Crystal & Case & Method & Remark & ⁶⁷Zn NMR quadrupolar coupling parameter C_Q [MHz] & Asymmetry parameter η of the electric field gradient tensor \\
\hline
InGaZnO4 in the amorphous phase & Zn atom (bonded to 4 O; 3.71 Å from the defect) at an O vacancy holding two H (charge +2; as one H on metal and a hydroxyl; the missing O was bonded to 2 In, 1 Ga and 1 Zn; nearest metals Ga at 2.0 Å, In at 2.2 Å, Zn at 2.5 Å, In at 2.5 Å and Zn at 3.2 Å) & r2SCAN & such values missed their lab check; a learned potential made the glass; the sign means little, as η is near 1 & -21.6 & 0.97 \\